Calculated properties

At the r2SCAN+rVV10 level, RuO4 adsorbed at the bare (-111) face of monoclinic ZrO2 (coverage 0.75 per nm², intact) shows a d_min(O_ads-Zr_surf) of 2.36 Å, a d_min(Ru_ads-O_surf) of 2.22 Å and a largest Ru-O bond length change upon adsorption of 0.048 Å.